Calculated properties

Task: estimate the GGA-PBE result for TaRuSe$_4$ (space group P2$_1$/c, No. 14).
Answer: average Se-site bond length (3 nearest neighbors) 2.557 angstrom